Simulation summary

## TaSn₂ (space group P3₂12), Ge replacing Sn, 1-in-18 replacement
r²SCAN results
substitutional energy: -0.2 eV

## Mg₂ZrTiN₄ (space group P2/m), Si replacing N (next to 3 Mg, 1 Ti and 2 Zr), 1-in-16 replacement
r2SCAN+rVV10 results
calculated max. energy gap near EF: 0.352 eV
calculated highest occupied to lowest unoccupied eigenvalue gap: 0.000 eV